Simulation summary

At the HSE06 level, C(Si)–Sc(Si) in 4H-carborundum (4H polytype, charge 0, spin 1/2, on the hexagonal site of Si and the quasi-cubic site of Si, about Cs symmetry, nucleus: C with 1 C at 1.41 Å, 2 Si at 1.91 Å and 1 Sc at 2.23 Å, 3.31 Å from the atom with the most spin) shows an isotropic ¹³C hyperfine coupling a of 8.01 MHz, an axial ¹³C hyperfine coupling b (A∥ = a + 2b) of 6.22 MHz, a net spin on the atom (in its Voronoi cell) of 0.058 electrons, a net s spin on the atom (in its PAW sphere) of 0.002 electrons and a net p spin on the atom (in its PAW sphere) of 0.034 electrons.